First-principles data

At the transition-state theory on RPBE level, an isolated Ta adatom on Ni(100) (remark: the same calculation in r2SCAN+rVV10 missed its lab check on barriers; the prefactor is assumed, and may be tenfold off) shows a per-path rate constant for adatom exchange with a surface atom at 25 °C of 0.0048 s⁻¹, a per-path rate constant for adatom exchange with a surface atom at 100 °C of 4.3 s⁻¹, a per-path rate constant for adatom exchange with a surface atom at 250 °C of 10000 s⁻¹ and a per-path rate constant for adatom exchange with a surface atom at 400 °C of 730000 s⁻¹.